Calculated properties

Task: estimate the PBEsol on HSE06 geometries result for an interstitial N atom (N_i) in bixbyite indium sesquioxide (charge +2, spin 1/2, about C1 symmetry, nucleus: In with 5 O at 2.08 to 2.20 Å, 3.49 Å from the atom with the most spin).
Answer: ¹¹⁵In nuclear quadrupole coupling constant 142 MHz and Voronoi atomic spin population ρ 0.003 electrons